Calculated properties

formula & case & theory & E_def(sheet) [eV] \\
\hline
one Ca atom on free-standing monolayer 1H-WSe2 with O in place of one Se of the upper face & at the transition state for passing through & r2SCAN+rVV10 & 6.82 \\
one Sr atom on free-standing monolayer GaSe with one Se vacancy in the upper face & at the transition state for passing through & r2SCAN+rVV10 & 4.81 \\
lone scandium atom on a free-standing one-layer 1H-MoSe₂ membrane with one vacant Se column (two Se atoms missing) & transition state for permeation through the layer & r2SCAN+rVV10 & 3.48 \\